Computed values

NbPt7B (space group P4/mcc), (102) surface by LDA (remark: perhaps lowered by a distortion) -> E_surf 1.66 J m⁻²
IrSiP (space group Pmn2₁), (011) surface by r2SCAN -> E_surf 1.88 J m⁻²
Zn₂CdF₆ (space group Pbcn), (021) surface by r2SCAN -> E_surf 0.67 J m⁻²
Au₉Hf (space group C2/m), (311̄) surface by r2SCAN -> E_surf 1.03 J m⁻²